formula, space group, functional, remark, ω_max(Γ) [1/cm]
SnZrCl6, R-3, PET-OMAD-S (machine-learned potential), without LO-TO splitting, 316